DFT results

We ran r²SCAN on the (110) surface of Ag4SbSe4 (C2/m) (7.4 Å film) and found that its ionization potential is 5.59 eV.
When the (001) surface of Zr2CoGe (P21/m) (13.7 Å film) is calculated with SOGGA, the WF is 2.90 eV.
When CaMnGe2O7 (C2) is calculated with BEEF-vdW, the largest local magnetic moment (spin contribution) is 2.700 μB.
When the (110) facet of tetragonal MgHfPt2Bi2 (I-42d) (9.1 Å film) is calculated with GGA-PBEsol, the computed bandgap energy is 0.00 eV.
We ran DFT-LDA on a neutral Cd-on-Te antisite in Cd3S2Te (P3m1) (24-atom cell) and found that its largest local magnetic moment (spin contribution) is 0.000 μB.
When Au substituting for Ag (site 2 of 3) in Ag5Cu3 (P4/mmm) (1 in 20) is calculated with r²SCAN, the substitution energy E_sub is -0.35 eV.
When Mo_Sc (site 1 of 2) in orthorhombic Sc2S3 (Fddd) (1 in 16) is calculated with r2SCAN+D3(BJ) (remark: doubtful: it includes the strain energy of another functional's geometry), the substitution energy E_sub is 4.07 eV.
We ran HSE on a neutral Pd-on-Sb antisite (4-fold site) in Ba2MgPd4Sb3 (P-4m2) (30-atom cell) and found that its DOS within ~0.4 eV of E_F is 0.415 states/eV per atom.